First-principles data

Within ωB97M-V/C-PCM//B3LYP-D4 with no outer waters and a literature proton hydration energy, the aqueous equilibrium [CoCl3(H2O)3]⁻ ⇌ [CoCl3(OH)]²⁻ + 2 H2O + H⁺ (remark: the same calculation in ωB97M-V/SMD missed its lab check) is found to have an acid dissociation exponent at 25 °C of 8.2.
Within r2SCAN with HSE06 band edges, an arsenic substitutional on zirconium in ZrO2 (Pca21, No. 29) (at the chemical-potential limit giving the lowest formation energy, Δμ(As) = -0.72 eV, Δμ(Zr) = -7.93 eV (elemental references)) (remark: not checked against measurements) is found to have an E_f(q = +1, E_F = E_VBM) of -1.09 eV, an E_f(q = 0, E_F = E_VBM) of 1.77 eV, an E_f(q = -1, E_F = E_VBM) of 3.87 eV and a defect formation energy at mid-gap of 1.12 eV.